Calculated properties

Task: estimate the HSE06 hybrid DFT result for Sn-doped tetragonal HfO2 (P42/nmc) with 12.5% of the cation sites substituted (stress-free, one quasi-random Hf28Sn4O64 cell) (remark: the same calculation in r2SCAN+rVV10 missed its lab check; the tetragonal cell is distorted, and is tetragonal only on average).
Answer: mean strain-clamped static permittivity, electronic plus ionic 36.0, lowest eigenvalue of the clamped static dielectric tensor 17.0, median principal value of the static relative permittivity tensor, constant strain 40.4 and maximum principal value of the clamped static dielectric tensor (constant strain) 50.6

Task: estimate the DFT (PBEsol) result for t-HfO2 (space group P42/nmc) co-doped with 12.5% Al and 6.25% Ge on cation sites plus 3.12% compensating V_O per O site (stress-free, one quasi-random Hf26Al4Ge2O62 cell) (remark: the same calculation in r2SCAN+rVV10 missed its lab check; the tetragonal cell is distorted, and is tetragonal only on average).
Answer: mean strain-clamped static permittivity, electronic plus ionic 24.2, lowest eigenvalue of the clamped static dielectric tensor 20.0, median principal value of the static relative permittivity tensor, constant strain 24.3 and maximum principal value of the clamped static dielectric tensor (constant strain) 28.4

Q: What does r2SCAN+rVV10 give for monoclinic (P21/c) Hf0.5Zr0.5O2 with Gd on 6.25% of the cation sites and compensating vacancies on 1.56% of the O sites (clamped to the polar phase's (111) plane at +2% biaxial strain, in its own lowest orientation, one quasi-random Hf15Zr15Gd2O63 cell) (remark: not checked against measurements)?
A: The mean strain-clamped static permittivity, electronic plus ionic is 19.4, the static ε^S_33 in the film frame, long axis at ~55° and twofold axis at ~55° to the film normal, normal within the obtuse monoclinic angle is 19.9, the average ion-clamped dielectric constant ε_∞ is 4.80, the lowest eigenvalue of the clamped static dielectric tensor is 16.7, the median principal value of the static relative permittivity tensor, constant strain is 20.5 and the maximum principal value of the clamped static dielectric tensor (constant strain) is 21.0.

Q: What does r2SCAN+rVV10 give for polar orthorhombic (Pca21) HfO2 with Lu on 3.12% of the cation sites and Ta on 3.12% of the cation sites (stress-free, one quasi-random Hf30LuTaO64 cell)?
A: The mean strain-clamped static permittivity, electronic plus ionic is 21.2, the clamped static relative permittivity along a (long axis) is 18.9, the strain-clamped static dielectric constant ε_bb is 23.1 and the static dielectric constant along the polar c axis at fixed strain is 21.5.

Q: What does DFT (PBEsol) give for Hf0.5Zr0.5O2 (Pca2₁) doped with Si at 6.25% of the cation sublattice ((111) film at -1% biaxial strain, one quasi-random Hf15Zr15Si2O64 cell) (remark: not checked against measurements)?
A: The mean strain-clamped static permittivity, electronic plus ionic is 26.6, the ε_⊥ (static, normal to the film plane, fixed strain) is 27.7, the average ion-clamped dielectric constant ε_∞ is 5.22, the clamped static relative permittivity along a (long axis) is 20.3, the strain-clamped static dielectric constant ε_bb is 29.1 and the static dielectric constant along the polar c axis at fixed strain is 30.4.

Task: estimate the r2SCAN+rVV10 with PBEsol's Born charges and ε∞ result for RP-phase Sr3Ti2O7 with 2 Sn_Ti per 2 f.u. (lowest arrangement found, stress-free, space group P21/m, the ideal Ruddlesden-Popper cell's axes a ≤ b, single domain at 0 K and fixed strain) (remark: this method missed its lab check).
Answer: mean static relative permittivity 24.3, a-axis static dielectric constant 27.6, static relative permittivity along the b axis 27.6 and static dielectric constant along c 17.8

Task: estimate the r2SCAN meta-GGA result for monoclinic (P21/c) ZrO2 with Sr on 3.12% of the cation sites and compensating vacancies on 1.56% of the O sites (clamped to the polar phase's (111) plane at +1% biaxial strain, in its own lowest orientation, one quasi-random Zr31SrO63 cell) (remark: not checked against measurements).
Answer: mean strain-clamped static permittivity, electronic plus ionic 21.8, static ε^S_33 in the film frame, long axis at ~55° and twofold axis at ~55° to the film normal, normal within the obtuse monoclinic angle 23.5, average ion-clamped dielectric constant ε_∞ 4.96, lowest eigenvalue of the clamped static dielectric tensor 19.2, median principal value of the static relative permittivity tensor, constant strain 22.4 and maximum principal value of the clamped static dielectric tensor (constant strain) 23.8

Q: What does HSE06 hybrid DFT give for polar orthorhombic (Pca21) ZrO2 with Zn on 9.38% of the cation sites and compensating vacancies on 4.69% of the O sites (stress-free, one quasi-random Zr29Zn3O61 cell)?
A: The mean strain-clamped static permittivity, electronic plus ionic is 24.2, the clamped static relative permittivity along a (long axis) is 21.6, the strain-clamped static dielectric constant ε_bb is 24.7 and the static dielectric constant along the polar c axis at fixed strain is 26.4.

Task: estimate the DFT (PBEsol) result for the 8-formula-unit SrHfO3 perovskite supercell with 1 Sc substituted for Hf and 1 F for O (lowest arrangement found, stress-free, space group P1, pseudocubic axes a ≤ b ≤ c, single domain at 0 K and fixed strain) (remark: the same calculation in r2SCAN+rVV10 missed its lab check).
Answer: mean static relative permittivity 27.7, a-axis static dielectric constant 26.9, static relative permittivity along the b axis 29.3 and static dielectric constant along c 26.9

Q: What does DFT (PBEsol) give for rutile-phase TiO2 doped substitutionally with 1 Zn in place of Ti and interstitially with 2 H per 8 formula units (lowest arrangement found, stress-free, space group Cm, the ideal rutile cell's axes a ≤ b, single domain at 0 K and fixed strain) (remark: the same calculation in r2SCAN+rVV10 missed its lab check; undoped rutile TiO2 comes out much too soft)?
A: The mean static relative permittivity is 61.0, the a-axis static dielectric constant is 43.4, the static relative permittivity along the b axis is 43.0 and the static dielectric constant along c is 96.5.

Q: What does DFT-LDA give for ZrO2 with the monoclinic P21/c structure, La acceptors on 6.25% of the cation sublattice, O-site vacancies (1.56%) providing charge compensation (clamped to the polar phase's (111) plane at +1% biaxial strain, in its own lowest orientation, one quasi-random Zr30La2O63 cell) (remark: not checked against measurements)?
A: The mean strain-clamped static permittivity, electronic plus ionic is 21.5, the static ε^S_33 in the film frame, long axis at ~55° and twofold axis at ~55° to the film normal, normal within the obtuse monoclinic angle is 22.3, the average ion-clamped dielectric constant ε_∞ is 5.46, the lowest eigenvalue of the clamped static dielectric tensor is 19.5, the median principal value of the static relative permittivity tensor, constant strain is 21.7 and the maximum principal value of the clamped static dielectric tensor (constant strain) is 23.3.

Q: What does DFT-LDA give for Zr-doped tetragonal HfO2 (P42/nmc) with 75% of the cation sites substituted (stress-free, one quasi-random Zr24Hf8O64 cell) (remark: the same calculation in r2SCAN+rVV10 missed its lab check)?
A: The mean strain-clamped static permittivity, electronic plus ionic is 42.8, the lowest eigenvalue of the clamped static dielectric tensor is 19.7, the median principal value of the static relative permittivity tensor, constant strain is 53.8 and the maximum principal value of the clamped static dielectric tensor (constant strain) is 54.8.